First-principles data

aminated m-HfO2(001) with 3.8 bridging NH2/nm² and 3.8 bridging OH/nm², MoO2Cl2 adsorbed on a full inhibitor layer of aniline (bound by aniline + NH2* → C6H6N* + NH3; 3.8 per nm²), less one molecule per cell,, 1.06 nm² cell
functional: transition-state theory on HSE06-D3(BJ)//r2SCAN+rVV10
remark: not checked against measurements; the slab has a lower form; with estimated vibrations
Arrhenius activation energy E_a,des for desorption of the intact molecule, T = 400 °C: 1.65 eV
base-10 logarithm of the rate constant for desorption of the intact molecule in s⁻¹ at 250 °C: 2.7
base-10 logarithm of the rate constant for desorption of the intact molecule in s⁻¹ at 400 °C: 6.3
base-10 logarithm of the rate constant for desorption of the intact molecule in s⁻¹ at 550 °C: 8.5

clean tungsten (110) surface, HfCl4 adsorbed on a full inhibitor layer of phenol (bound by phenol → C6H5O* + ½ H2; 2.7 per nm²), 1.48 nm² cell
functional: transition-state theory on optB88-vdW//r2SCAN+rVV10
remark: not checked against measurements; with estimated vibrations
Arrhenius activation energy E_a,des for desorption of the intact molecule, T = 250 °C: 0.81 eV
base-10 logarithm of the rate constant for desorption of the intact molecule in s⁻¹ at 150 °C: 8.1
base-10 logarithm of the rate constant for desorption of the intact molecule in s⁻¹ at 250 °C: 10.0
base-10 logarithm of the rate constant for desorption of the intact molecule in s⁻¹ at 350 °C: 11.2

(101) face of α-cristobalite (SiO2) bearing 4.9 single silanol groups per square nanometer, Mo(CO)6 adsorbed, 1.63 nm² cell
functional: transition-state theory on ωB97M-V//r2SCAN+rVV10
remark: not checked against measurements
Arrhenius activation energy E_a,des for desorption of the intact molecule, T = 250 °C: 0.46 eV
base-10 logarithm of the rate constant for desorption of the intact molecule in s⁻¹ at 150 °C: 11.2
base-10 logarithm of the rate constant for desorption of the intact molecule in s⁻¹ at 250 °C: 12.3
base-10 logarithm of the rate constant for desorption of the intact molecule in s⁻¹ at 350 °C: 12.9

bare Mo(110), Mo(CO)6 adsorbed on a full inhibitor layer of 3-hexyne (bound by hexyne → C6H9* + ½ H2; 3.3 per nm²), 1.54 nm² cell
functional: transition-state theory on optB88-vdW//r2SCAN+rVV10
remark: not checked against measurements; with estimated vibrations
Arrhenius activation energy E_a,des for desorption of the intact molecule, T = 250 °C: 0.47 eV
base-10 logarithm of the rate constant for desorption of the intact molecule in s⁻¹ at 150 °C: 10.8
base-10 logarithm of the rate constant for desorption of the intact molecule in s⁻¹ at 250 °C: 11.9
base-10 logarithm of the rate constant for desorption of the intact molecule in s⁻¹ at 350 °C: 12.6

clean ruthenium (0001) surface, tetrakis(dimethylamido)hafnium adsorbed on a full inhibitor layer of phenol (bound by phenol → C6H5O* + ½ H2; 2.5 per nm²), less one molecule per cell,, 1.57 nm² cell
functional: transition-state theory on optB88-vdW//r2SCAN+rVV10
remark: not checked against measurements; with estimated vibrations
Arrhenius activation energy E_a,des for desorption of the intact molecule, T = 250 °C: 1.09 eV
base-10 logarithm of the rate constant for desorption of the intact molecule in s⁻¹ at 150 °C: 6.1
base-10 logarithm of the rate constant for desorption of the intact molecule in s⁻¹ at 250 °C: 8.6
base-10 logarithm of the rate constant for desorption of the intact molecule in s⁻¹ at 350 °C: 10.3

clean TiN(100), H2O adsorbed on a full inhibitor layer of butanal (bound by butanal → C4H7O* + ½ H2; 5.6 per nm²), 1.78 nm² cell
functional: transition-state theory on optB88-vdW//r2SCAN+rVV10
remark: r2SCAN+rVV10 missed its lab check on layers' densities and losses; includes a rearrangement of the surface
Arrhenius activation energy E_a,des for desorption of the intact molecule, T = 250 °C: 1.00 eV
base-10 logarithm of the rate constant for desorption of the intact molecule in s⁻¹ at 150 °C: 5.0
base-10 logarithm of the rate constant for desorption of the intact molecule in s⁻¹ at 250 °C: 7.3
base-10 logarithm of the rate constant for desorption of the intact molecule in s⁻¹ at 350 °C: 8.9
base-10 logarithm of the rate constant for desorption of the intact molecule in s⁻¹ at 450 °C: 10.0

clean copper (111) surface, RuO4 adsorbed on a full inhibitor layer of butyl(dimethylamino)dimethylsilane (bound by SiMe2(nBu)(NMe2) → SiC8H20N* + ½ H2; 1.3 per nm²), 1.48 nm² cell
functional: transition-state theory on optB88-vdW//r2SCAN+rVV10
remark: not checked against measurements; with estimated vibrations
Arrhenius activation energy E_a,des for desorption of the intact molecule, T = 250 °C: 3.18 eV
base-10 logarithm of the rate constant for desorption of the intact molecule in s⁻¹ at 150 °C: -20.9
base-10 logarithm of the rate constant for desorption of the intact molecule in s⁻¹ at 250 °C: -13.7
base-10 logarithm of the rate constant for desorption of the intact molecule in s⁻¹ at 350 °C: -8.7

Co(0001), with a full layer of H in fcc hollows, MoF6 adsorbed, 0.84 nm² cell
functional: transition-state theory on optB88-vdW//r2SCAN+rVV10
remark: not checked against measurements; another reaction may be faster; crowded by its periodic images; the adsorbed molecule is an ion
Arrhenius activation energy E_a,des for desorption of the intact molecule, T = 250 °C: 0.54 eV
base-10 logarithm of the rate constant for desorption of the intact molecule in s⁻¹ at 150 °C: 7.8
base-10 logarithm of the rate constant for desorption of the intact molecule in s⁻¹ at 250 °C: 9.1
base-10 logarithm of the rate constant for desorption of the intact molecule in s⁻¹ at 350 °C: 9.9
base-10 logarithm of the rate constant for desorption of the intact molecule in s⁻¹ at 450 °C: 10.5